Simulation summary

[DFT (r2SCAN)] Ca3RuO5 (P-1): formation energy = -2.5 eV per atom
[DFT (r2SCAN)] Sr3AuPO2 (Pmm2): formation energy = -2.0 eV per atom
[DFT (r2SCAN)] ZrGe7 (R-3m): formation energy = 0.1 eV per atom
[DFT (r2SCAN)] Y5N4 (P-1): formation energy = -1.7 eV per atom